Simulation summary

crystal & space group & theory & estimated position of the lowest-energy 4f–5d absorption of divalent europium [eV] \\
\hline
Br2Sr & P4/n, #85 & r2SCAN+U ΔSCF, scaled to measurement & 3.04 \\